Task: estimate the DFT-r2SCAN result for Cu2MgO4 [R3m] (at 300 K).
Answer: cubic force at classical thermal amplitudes (% of harmonic) 18, percentage of the inverse lifetime of heat-carrying phonons due to four-phonon collisions 6 and wave-like tunneling share of κ_L in percent 3

Q: What does DFT-r2SCAN give for monoclinic AgCu(SO4)2 [C2/m]?
A: The net spin moment is 0.00 Bohr magnetons per atom.

Q: What does DFT-r2SCAN give for tetragonal YPt2B2C (yttrium platinum borocarbide) [I4/mmm]?
A: The ħω_max is 170 meV.

Q: What does HSE06 + spin-orbit coupling give for orthorhombic PtSnS [Pca21]?
A: The n_i at 600 K is 2.7e+15 cm^-3 and the n_i at 900 K is 1.9e+17 cm^-3.